Simulation summary

antipolar Pbca-ZrO2 with 6.25% of the host cations replaced by silicon (in-plane cell vectors of the polar phase's (001) plane scaled by +2% biaxial strain, own orientation of lowest energy, one special quasi-random Zr30Si2O64 cell) was studied in r2SCAN meta-GGA (remark: not checked against measurements), where its smallest of the three pseudocubic lattice parameters equals 4.949 Å, its intermediate pseudo-cubic cell parameter equals 5.161 Å and its longest pseudocubic axis equals 5.435 Å.
Within scalar-relativistic ωB97M-V, the isolated neutral Sb–Re diatomic system (unrestricted formalism, lowest electronic state obtained) (remark: unlike r2SCAN's) is found to have a net number of unpaired electrons at 0.45 Å of 2, a net number of unpaired electrons at 1.8 Å of 2 and a net number of unpaired electrons at 2.4 Å of 2.
The etch step (*Ge)SiF3 + *Ge-F → *Ge + *Ge + SiF4(g) (SiF4 leaving, with a neighbour's F; once the site has reacted with 2 F2; Ge in place of two of the site's Si neighbours) on Si(100)-(2×1), with one F on each dimer atom (1.18 nm² cell) was studied in rev-vdW-DF2//r²SCAN+rVV10 (remark: r2SCAN+rVV10 missed its lab check on barriers), where its barrier height equals 0.53 eV and its reverse reaction barrier with the products still adsorbed equals 1.27 eV.
the reaction HI* + O* → OH* + I* on Al-terminated θ-CuAl2(001) was studied in rev-vdW-DF2 (remark: not checked against measurements), where its surface reaction energy ΔE, each adsorbate in its own cell equals -0.76 eV.
Within ωB97M-V//ωB97X-D3(BJ), gaseous BiMe2 (name: dimethylbismuth) (remark: not checked against measurements) is found to have a vertical ionisation energy (VIE) of 7.18 eV, a vertical EA of 0.80 eV, an adiabatic electron affinity E_ea of 0.90 eV and a VDE (anion) of 0.90 eV.
Within r²SCAN with semicore states, an O atom (bonded to 3 Ga at 1.84 to 2.08 Å) in In-Ga-Zn oxide (amorphous, 1:3:2 metal atomic ratio) (no defects, quench #7) (remark: such values missed their lab check; a learned potential made the glass) is found to have a ¹⁷O quadrupole coupling C_Q (eQV_zz/h) of 5.12 MHz.
Within RPBE + defect scattering theory, a substitutional zinc impurity (Zn_W) in W (space group #229) (remark: spin-orbit coupling would change it) is found to have a specific residual resistivity (dilute limit) of 7.90 μΩ cm per at.%.
An O atom (bonded to 1 In and 2 Ga; 3.68 Å from the defect) at an O vacancy holding one H (charge -1; as H on metal; the missing O was bonded to 3 Ga; nearest metals Ga at 1.4 Å, Zn at 2.0 Å, Ga at 2.3 Å, Zn at 3.0 Å and Ga at 3.2 Å) in amorphous In-Ga-Zn oxide (In:Ga:Zn = 1:2:1) was studied in r2SCAN meta-GGA (remark: not checked against measurements; a learned potential made the glass; metals trap two of the electrons, and in HSE06 such forms are almost never as stable as charge +1; without the cell's charged background, about 0.2 eV higher per unit of positive charge; with the core hole its sign may differ), where its initial-state chemical shift of the O 1s binding energy from its mean in the defect-free film equals 0.18 eV and its O 1s BE shift (initial state only, same atom, defective minus pristine) equals -0.06 eV.
Within HSE06 hybrid DFT, Ge on Ba's site in tetragonal BaTiO3 (space group P4mm) (remark: the perfect host is probably unstable at 0 K) is found to have a minimum Ge–O interatomic distance in charge state +2 of 1.79 Å, a Ge displacement from the ideal lattice site, charge state +2 of 1.40 Å, a minimum Ge–O interatomic distance in charge state +1 of 1.91 Å, a Ge displacement from the ideal lattice site, charge state +1 of 1.09 Å, a minimum Ge–O interatomic distance in charge state 0 of 1.95 Å and a Ge displacement from the ideal lattice site, charge state 0 of 0.82 Å.
the gas-phase reaction SnMe3(hmds) → SnMe3 + hmds (hmds: bis(trimethylsilyl)amido) was studied in ωB97M-V//PBE0-D3(BJ) (remark: not checked against measurements), where its bond dissociation enthalpy, ΔH_298 equals 351.1 kJ mol⁻¹, its free energy change ΔG for the reaction at 298 K, 1 bar equals 285 kJ mol⁻¹, its free energy change ΔG for the reaction at 500 K, 1 bar equals 241 kJ mol⁻¹ and its free energy change ΔG for the reaction at 700 K, 1 bar equals 197 kJ mol⁻¹.
Zr–O bond cleavage in ZrF3-OZr(OH)3 (a cluster model of ZrO2) by HF together with H3O⁺ in aqueous solution (microsolvated by 3 additional H2O, c(preassociated etchant) = 1 mol/L, entering ligand first adds to the metal center) was studied in ωB97M-V/SMD//B3LYP-D4 (remark: this method missed its lab check; includes the metal's uptake of water; the metal may hold too few waters; forms with a further bridge, which can be much lower, were left out), where its relative Gibbs energy of the post-reaction complex (25 °C, separated reactants as zero) equals -172.7 kJ mol⁻¹.
Rhenium at the hafnium position (Re_Hf) in monoclinic HfO2 (total magnetization (μB): 1 for q = +2, 2 for q = +1) was studied in HSE06 hybrid DFT (remark: the host also self-traps holes; such values missed their lab check), where its emission linewidth at 0 K for hole capture by the +1 charge state equals 0.50 eV.
Within LDA on PBEsol geometries, randomly placed Zr vacancies in ZrSi2 (space group Cmcm) (5.9 per 100 lattice sites, or 18% of the Zr sites) is found to have a DOS at E_F of 0.29 states/(eV atom).
An O atom (bonded to 3 Ga at 1.83 to 1.99 Å) (the 3rd highest in coupling of 3 such) in a-Ga2O3 (no defects, quench #2) was studied in r2SCAN meta-GGA (remark: such values missed their lab check; a learned potential made the glass), where its ¹⁷O quadrupole coupling C_Q (eQV_zz/h) equals -4.64 MHz and its EFG asymmetry parameter η equals 0.77.
The reaction Hf* + 4 F* + 3 Si(CH3)3(OCH3)(g) → Hf vacancy + HfF(OCH3)3(g) + 3 SiF(CH3)3(g) at a top Hf atom (originally bonded to 6 F) on (100) HfF4 surface (periodic surface cell, 1.52 nm² in area) was studied in r²SCAN+rVV10 (remark: this method missed its lab check on which materials etch), where its ΔE_overall per atom removed equals 3.32 eV.
a single oxygen vacancy flanked by 2 N that substitute for 2 O, near the interface of amorphous Al2O3 on amorphous InGaZnO4 (0.6 Å deep in a-Al2O3, measured from interface 1) was studied in HSE06 hybrid DFT (remark: one site in one model; shallow levels aren't counted; a nearby site is lower; a lower state of another sort isn't counted; the defect moves or rebonds away from this site; includes a wider rearrangement of the stack), where its stable charge state q at E_F = E_V (amorphous InGaZnO4) equals 4 e and its charge state of lowest formation energy at the conduction band minimum of amorphous InGaZnO4 equals 0.00 e.
Within r2SCAN meta-GGA, W in fcc Ir at the Σ = 11 symmetric tilt boundary, GB plane (113), rotation axis [1-10] (solute replacing Ir at 1.3 Å from the GB plane, coverage of 1 atom per 0.86 nm²) (remark: this method missed its lab check) is found to have an energy of the segregated solute minus that of the solute on a substitutional site in bulk Ir of 0.06 eV.
Within r2SCAN meta-GGA, an O atom (bonded to 3 Ga; 3.57 Å from the defect) at an O vacancy holding one H (charge -1; as H on metal; the missing O was bonded to 2 In and 1 Ga; nearest metals Ga at 1.8 Å, In at 2.2 Å, In at 2.2 Å, Ga at 3.4 Å and In at 3.5 Å) in In-Ga-Zn oxide (amorphous, 2:3:1 metal atomic ratio) (remark: not checked against measurements; a learned potential made the glass; it may ionize in a larger cell; metals trap two of the electrons, and in HSE06 such forms are almost never as stable as charge +1; includes a lasting rearrangement of the glass; without the cell's charged background, about 0.2 eV higher per unit of positive charge; with the core hole its sign may differ) is found to have an initial-state chemical shift of the O 1s binding energy from its mean in the defect-free film of -0.17 eV and an O 1s BE shift (initial state only, same atom, defective minus pristine) of 0.04 eV.
Within PBEsol ΔSCF on r²SCAN+rVV10 geometries, a surface O atom (bonded to Ga and In, and to Cl of the adsorbate; 0.1 Å above the adsorbate-free surface's top heavy atom) beside reacted ClF3 (split into ClF2 (on In and O) and F (on Zn)) on bare amorphous InGaZnO4 (coverage 0.86 per nm²) (remark: its lab check passed, but had no case like this; one small patch, and a learned potential made the glass; other products may be lower; less sure, as electrons probably drifted into a level that the hole pulls down) is found to have an E_B(O 1s) (adsorbate-free surface E_vac = 0, calibrated to one experimental line) of 539.63 eV and an O 1s CLS relative to the substrate component of 3.54 eV.
Within RPBE//rev-vdW-DF2, Ni(CH3CH(CH3)NC(CH2)NCH(CH3)CH3)* → Ni* + CH3CH(CH3)NC(CH2)NCH(CH3)CH3* on the Si-terminated NiSi2(111) surface (remark: this method puts whole depositions too far uphill) is found to have a surface reaction energy ΔE, each adsorbate in its own cell of -0.09 eV.
Within RPBE, the (312) twin boundary in β-Sn (remark: the same calculation in r2SCAN missed its lab check; may depend on the cell's size; sensitive to the k-points) is found to have a GBE (grain boundary energy) of 0.117 J m-2.
Within scalar-relativistic r²SCAN, the isolated neutral Zn–Kr diatomic system (lowest-energy electronic solution found, classical scattering integral over the repulsive part of the pair potential, Zn impact on Kr at rest, energy as E_lab) (remark: not checked against measurements) is found to have a nuclear stopping cross section at 178 eV of 348 eV Å², a nuclear stopping cross section at 534 eV of 640 eV Å², a nuclear stopping cross section at 1780 eV of 1200 eV Å² and a nuclear stopping cross section at 5341 eV of 1860 eV Å².
Within HSE06 hybrid DFT, interstitial Mn in 2H-WSe2 (space group P63/mmc) is found to have a minimum Mn–Se interatomic distance in charge state +2 of 2.58 Å and a minimum Mn–Se interatomic distance in charge state +1 of 2.58 Å.
Sn at the coincidence interface of Cu(111) with N-terminated WC-type TaN(0001) (one solute atom per 0.66 nm², matched at 4:3 surface cells, rotated by 30°, TaN strained by -0.6% and -0.6%) was studied in DFT (PBEsol) (remark: the same calculation in r2SCAN missed its lab check; an idealized interface, with no sites tried inside the TaN; the fracture surfaces are metastable), where its change in Griffith work of interfacial separation per solute atom (Rice-Wang, negative if embrittling), solute on the copper fracture surface equals -1.47 eV.
A freestanding 1.95-nm-diameter nanowire oriented along the [110] direction of Pt (space group #225) (55 atoms per period) was studied in DFT (PBEsol) (remark: this method missed its lab check on elements' work functions), where its workfunction ϕ equals 5.69 eV.
[RuF(OH)2(H2O)3]⁺ dissolved in water (triplet state, octahedral geometry) was studied in ωB97M-V/SMD//B3LYP-D4 with no outer waters, where its HOMO level equals -10.330 eV, its LUMO energy (may be a diffuse state) equals -1.616 eV, its continuum solvation free energy ΔG_solv equals -395.3 kJ mol⁻¹ and its dipole moment relative to the centre of mass equals 12.71 D.
Within transition-state theory on r²SCAN+rVV10, the reaction MoCl5 → MoCl5* (between the inhibitors) at a full inhibitor layer of butanethiol (bound by BuSH → C4H9S* + ½ H2; 5.9 per nm²), less one molecule per cell, on bare Mo(110) (1.54 nm² cell, gas at 10 Pa) (remark: not checked against measurements; from a constrained structure, not a true saddle; the adsorbed precursor is ionized, so this holds only at about one per cell; the inhibitors move aside, over an unknown barrier; the top may be a constrained point on the way into the layer; with estimated vibrations) is found to have a log10 of the first-order pre-exponential factor for reaction of the adsorbed species in s⁻¹ at 400 °C of 12.2 and a log10 of the forward rate constant from the adsorbed state (s⁻¹) at 400 °C of 7.4.
Within r²SCAN on r²SCAN+rVV10 geometries, a surface As atom (bonded to 3 Ga, and to Hf of the adsorbate; 0.3 Å below the adsorbate-free surface's top heavy atom) beside the adsorbed product of the step HfCl4 → HfCl3* + Cl* on bare GaAs (110) substrate (adsorbed at an areal density of 0.74/nm²) (remark: the product may have lower forms) is found to have a Bader effective charge of arsenic in the ground state of -0.95 e and a Bader charge on core-ionised As, counting the hole's positive charge of -0.91 e.
Tricarbonyl(trimethylenemethane)ruthenium adsorbed on a full inhibitor layer of aniline (bound by aniline + OH* → C6H6N* + H2O; 2.7 per nm²) on amorphous TiO2 with 4.1 OH per 100 Å² of surface (1.46 nm² periodic slab, gas held at 10 Pa) was studied in transition-state theory on HSE06-D3(BJ)//r²SCAN+rVV10 (remark: not checked against measurements; one patch of a glass that a learned potential made; with estimated vibrations), where its log10 of the equilibrium fractional coverage of the molecular (non-dissociated) precursor state at 250 °C, ignoring its reactions equals -5.1.
Within rev-vdW-DF2, SiH3CH3* ⟶ SiH2CH3* + H* at the Si-terminated (011) facet of IrSi (lattice constants b < a < c) (remark: the saddle has no imaginary mode on a rigid slab; it probably has a faster way to split; the saddle is mainly another motion than the bond's breaking) is found to have a transition-state Si–H bond length for the bond being broken of 1.52 Å, a net Bader charge of the adsorbate at the transition state of 0.05 e and a ΔE_ZPE‡ for the forward reaction of -0.01 eV.
A C atom (bonded to O and Ru) of intact adsorbed tricarbonyl(2,3-dimethylbutadiene)ruthenium on bare TiN(100) (coverage 0.86 per nm²) was studied in PBEsol ΔSCF on r²SCAN+rVV10 geometries (remark: not checked against measurements), where its shift in carbon 1s binding energy, after adding the work function of the surface without adsorbates, from that of carbon bonded to oxygen and ruthenium in Ru(dmbd)(CO)3 vapor equals -3.65 eV.
the reaction CH2FCHF(g) + e⁻ → CH2FCH⁺(g, rearranged) + F⁻(g) + e⁻ (parent molecule: 1,2-difluoroethyl radical) was studied in B2GP-PLYP-D3(BJ)//ωB97X-D3(BJ) (remark: not checked against measurements), where its reaction threshold energy from thermochemistry at 0 K equals 8.72 eV.